First-principles data

hybrid DFT (HSE06) run on zinc-blende indium(III) phosphide (F-43m, cubic), palladium-for-indium substitution (Pd_In), minimum-energy configuration at every charge state (remark: the same atoms are lower as another defect; the spin is unsure) finished: ΔE_f (q = +1, E_F = E_VBM) at a hydrostatic volume change ΔV/V_0 = -1.5% = -81 meV, ΔE_f (q = +1, E_F = E_VBM) at a hydrostatic volume change ΔV/V_0 = +1.5% = 76 meV, E_f(ε) − E_f(0) for charge state q = +1 with E_F at the VBM, biaxial strain ε = -2% in the (001) plane, most favorable orientation = -103 meV, E_f(ε) − E_f(0) for charge state q = +1 with E_F at the VBM, biaxial strain ε = +2% in the (001) plane, most favorable orientation = 98 meV, formation energy at -1% strain under [110] uniaxial stress relative to the unstrained crystal, charge state +1, energetically most favourable orientation, Fermi level at the valence band maximum = -20 meV, formation energy at +1% strain under [110] uniaxial stress relative to the unstrained crystal, charge state +1, energetically most favourable orientation, Fermi level at the valence band maximum = 26 meV
hybrid DFT (HSE06) run on wurtzite zinc(II) oxide, nitrogen–zinc complex (N_O–Zn_i), minimum-energy configuration at every charge state (remark: not checked against measurements) finished: ΔE_f (q = +1, E_F = E_VBM) at a hydrostatic volume change ΔV/V_0 = -1.5% = 186 meV, ΔE_f (q = +1, E_F = E_VBM) at a hydrostatic volume change ΔV/V_0 = +1.5% = -182 meV, change in defect formation energy at -2% biaxial strain in the (001) plane for charge state +1, with the Fermi level at the VBM = 249 meV, change in defect formation energy at +2% biaxial strain in the (001) plane for charge state +1, with the Fermi level at the VBM = -250 meV, formation energy at -1% strain under [100] uniaxial stress relative to the unstrained crystal, charge state +1, energetically most favourable orientation, Fermi level at the valence band maximum = 34 meV, formation energy at +1% strain under [100] uniaxial stress relative to the unstrained crystal, charge state +1, energetically most favourable orientation, Fermi level at the valence band maximum = -42 meV
hybrid DFT (HSE06) run on diamond cubic Si (Fd-3m), Au on Si's site next to S on Si's site, in its lowest form at each charge finished: ΔE_f (q = -1, E_F = E_VBM) at a hydrostatic volume change ΔV/V_0 = -1.5% = 13 meV, ΔE_f (q = -1, E_F = E_VBM) at a hydrostatic volume change ΔV/V_0 = +1.5% = -20 meV, formation energy at -1% strain under [110] uniaxial stress relative to the unstrained crystal, charge state -1, energetically most favourable orientation, Fermi level at the valence band maximum = -75 meV, formation energy at +1% strain under [110] uniaxial stress relative to the unstrained crystal, charge state -1, energetically most favourable orientation, Fermi level at the valence band maximum = -52 meV
hybrid DFT (HSE06) run on monoclinic HfO2 (P21/c), Ca on Hf's site next to F on O's site, in its lowest form at each charge (remark: not checked against measurements) finished: ΔE_f (q = -1, E_F = E_VBM) at a hydrostatic volume change ΔV/V_0 = -1.5% = 156 meV, ΔE_f (q = -1, E_F = E_VBM) at a hydrostatic volume change ΔV/V_0 = +1.5% = -146 meV, change in defect formation energy at -2% biaxial strain in the (001) plane for charge state -1, with the Fermi level at the VBM = 316 meV, change in defect formation energy at +2% biaxial strain in the (001) plane for charge state -1, with the Fermi level at the VBM = -292 meV, formation energy change ΔE_form at the VBM for defect charge -1 (uniaxial stress ∥ [100], -1% strain) = 89 meV, formation energy change ΔE_form at the VBM for defect charge -1 (uniaxial stress ∥ [100], +1% strain) = -93 meV